Computed values

When Mg4NbPd5 (#123) is calculated with DFT (r2SCAN), the (ρλ)_max (worst transport axis) is 13.4 ×10⁻¹⁶ Ω m².